Calculated properties

DFT (PBEsol) run on AcHgO6I [P312], +1% biaxial strain in the (10-10) plane (remark: without LO-TO splitting) finished: ω_max(Γ) = 681 cm-1
HSE12s run on MgNiTh2N4 [Pmm2], +4.5% shear, axes [001] and [100] finished: elastic strain energy = 1.594 meV/atom, shearing stress = 0.736 GPa